DFT results

At the PBEsol ΔSCF on r²SCAN+rVV10 geometries level, an In atom (bonded to 3 N, and to 2 O of the surface) of intact adsorbed In(NMe2)3 on bare, unpassivated amorphous InGaZnO4 (adsorption density 0.86 nm⁻²) (remark: its lab check passed, but had no case like this; one small patch, and a learned potential made the glass; its calibration, in a metal, may not carry over) shows an In 3d5/2 core-electron binding energy (CEBE) from the adsorbate-free substrate's vacuum level on a scale anchored to one measured line of 450.50 eV. At the HSE06 ΔSCF on r²SCAN+rVV10 geometries level, a C atom (in C12H34N4Zr; bonded to 3 H and N; one of 4 alike) of reacted Zr(NEtMe)4 (turned into C12H34N4Zr (with H2 from the slab, on O)) on a-SiO2 (4.1 OH/nm²) (adsorption density 0.69 nm⁻²) (remark: not checked against measurements; one small patch, and a learned potential made the glass; the surface is metastable, as it has a lower form; other products may be lower) shows a C 1s CLS vs. C bonded to 3 H and N in gaseous tetrakis(ethylmethylamido)zirconium(IV) of 0.62 eV.